Simulation summary

Q: What does DFT-r2SCAN give for neutral V_Ge (site 2 of 2) in monoclinic Ge4HfSnO8 [P2/m] (42-atom simulation cell)?
A: The M_tot per cell is 2 μ_B.

Q: What does DFT-r2SCAN give for neutral V_K (site 1 of 2) in rhombohedral RbK2SbBr6 [R3] (40-atom simulation cell)?
A: The M_tot per cell is 1 μ_B and the highest spin magnetic moment among all atomic sites is 0.050 μ_B.

Q: What does DFT-PBEsol give for Sb_Te (site 1 of 3) in trigonal ordered Mg0.5Cd0.5S0.5Te0.5 [P3m1] (sublattice concentration 1/12) (remark: doubtful: the moment doesn't fit the electron count, so bands are partly filled on this k-mesh)?
A: The M_tot per cell is 0.556 μ_B and the highest spin magnetic moment among all atomic sites is 0.146 μ_B.

Q: What does DFT-r2SCAN give for neutral V_K in tetragonal Rb2KNbO4 [I-42m] (40-atom simulation cell)?
A: The M_tot per cell is 1 μ_B and the highest spin magnetic moment among all atomic sites is 0.110 μ_B.

Q: What does DFT-r2SCAN give for Co substituting for Cu in Cu2Al2SSe3 [C2] (8.33% Co)?
A: The M_tot per cell is 2 μ_B and the highest spin magnetic moment among all atomic sites is 1.798 μ_B.

Q: What does r2SCAN+D3(BJ)-ATM give for neutral Al_As in tetragonal Al3P2As [P-4m2] (48-atom simulation cell) (remark: doubtful: the moment doesn't fit the electron count, so bands are partly filled on this k-mesh)?
A: The M_tot per cell is 0.667 μ_B and the highest spin magnetic moment among all atomic sites is 0.127 μ_B.

Task: estimate the DFT-PBEsol result for a vanadium dopant on a Ti site in a sheet of HfTi2Te6 (sublattice concentration 1/8) (remark: doubtful: the moment doesn't fit the electron count, so bands are partly filled on this k-mesh).
Answer: M_tot per cell 1.991 μ_B and highest spin magnetic moment among all atomic sites 1.627 μ_B

Task: estimate the DFT-r2SCAN result for neutral P_Ga (site 4 of 4) in monoclinic ordered In0.25Ga0.75P0.875As0.125 [Cm] (32-atom simulation cell) (remark: doubtful).
Answer: M_tot per cell 0.223 μ_B and highest spin magnetic moment among all atomic sites 0.029 μ_B

Task: estimate the r2SCAN+D3(BJ) result for H_O (next to 2 Sc and 1 Ta) in wolframite-type ScTaO4 (sublattice concentration 1/16).
Answer: M_tot per cell 1 μ_B

Q: What does TASK give for Cr_V in monoclinic CaV2O6 [C2/m] (16.7% Cr doping)?
A: The M_tot per cell is 1 μ_B and the highest spin magnetic moment among all atomic sites is 1.151 μ_B.

Task: estimate the mBJ result for Ir_Te in beta-TeO3 (sublattice concentration 1/8).
Answer: M_tot per cell 3 μ_B and highest spin magnetic moment among all atomic sites 1.590 μ_B

Task: estimate the r2SCAN+D4 result for a neutral C vacancy (site 1 of 2) in C3N [Cmmm] (32-atom cell).
Answer: M_tot per cell 2 μ_B